First-principles data

rev-vdW-DF2 predicts that the reaction MoO* → Mo* + O* on Si-terminated Mo3Si(110) precovered with 14.8 Si per nm² (1.35 nm² cell) (remark: the layer has a lower arrangement that the search missed; the barrier may be too high, as the path starts above the reactants' lowest state; the saddle has no imaginary mode on a rigid slab; a lower path, on which other bonds change too, may exist) has a length of the breaking Mo-O bond in the transition state of 2.63 Å, a net charge on the adsorbate at the saddle point (Bader partitioning) of -1.40 e and a ZPE correction to Ea,fwd of -0.02 eV.